DFT results

Calculations on Sc2N (R-3m, No. 166) with r2SCAN meta-GGA yield a shear modulus of 55 GPa and a Young's modulus of 142 GPa.